Calculated properties

formula & symmetry & system & functional & remark & result \\
\hline
Ru2RhCoAl4 & R3m & Cu substituting for Ru (8-fold site), 1 in 8 & AM05 & doubtful & net magnetic moment of the simulation cell (spin only) 0.169 Bohr magnetons \\
HfO$_2$ (001) & Pbcn, No. 60 & film thickness 10.4 Å & PBEsol & - & surface energy 1.62 J/m2 \\
RhCuSe$_4$ & P2/m, No. 10 & Mn on the Cu site (MnCu), substitution level 1/4 & r2SCAN & - & density of electronic states g(E) within roughly 0.4 eV on either side of the Fermi level 0.265 states/eV per atom; spin polarisation in the vicinity of the Fermi level 2.01 %; net magnetic moment of the simulation cell (spin only) 2.873 Bohr magnetons; largest on-site spin moment 3.518 Bohr magnetons \\
Ga$_4$N$_2$PAs (010) & Cm, No. 8 & film thickness 8.8 Å & r2SCAN & - & EA 4.47 eV \\